First-principles data

Crystal & Case & Functional & Remark & Result \\
\hline
amorphous HfO₂ surface with 6.7 F atoms per nm² & MoCl5 adsorbed on a full inhibitor layer of butanethiol (bound by BuSH + F* → C4H9S* + HF; 4.2 per nm²), less one molecule per cell,, 1.19 nm² cell & optB88-vdW//r²SCAN+rVV10 & not checked against measurements; one patch of a glass that a learned potential made; the slab has a lower form & non-dissociative adsorption energy (negative if bound) -1.21 eV \\
bare (100) face of TiN & MoO2Cl2 adsorbed on a full inhibitor layer of iodoethane (bound by EtI → C2H5* + I*; 1.7 per nm²), 1.78 nm² cell & transition-state theory on r²SCAN+rVV10 & not checked against measurements; with estimated vibrations & Arrhenius activation energy of molecular desorption at 400 °C 3.60 eV; log10 of the pre-exponential factor for molecular desorption in s⁻¹ at 400 °C 19.1; log10 of the molecular desorption rate constant in s⁻¹ at 250 °C -15.6; log10 of the molecular desorption rate constant in s⁻¹ at 400 °C -7.8; log10 of the molecular desorption rate constant in s⁻¹ at 550 °C -2.9 \\
clean W(110) surface & reaction [C8H20NSi]* + Hf(NMe2)4 → NMe2* + [C8H20NSi]Hf(NMe2)3* (Hf(NMe2)4 = tetrakis(dimethylamido)hafnium) at a full inhibitor layer of (tert-butyl)(dimethylamino)dimethylsilane (bound by SiMe2(tBu)(NMe2) → SiC8H20N* + ½ H2; 2.0 per nm²), 1.48 nm² cell & optB88-vdW//r²SCAN+rVV10 & not checked against measurements; from a constrained structure, not a true saddle & transition-state energy relative to the separated reactants 3.29 eV; activation energy from the adsorbed state 4.25 eV \\
amorphous SiO₂ film surface with an areal OH density of 4.1/nm² & reaction [C7H5O2]* + MoO2Cl2 → Cl* + [C7H5O2]MoO2Cl at a full inhibitor layer of benzoic acid (bound by PhCOOH + OH* → C7H5O2* + H2O; 3.4 per nm²), 1.45 nm² cell & r²SCAN+rVV10 & not checked against measurements; one patch of a glass that a learned potential made; the slab has a lower form & ΔE_rxn (separated reactants → separated products) 0.66 eV \\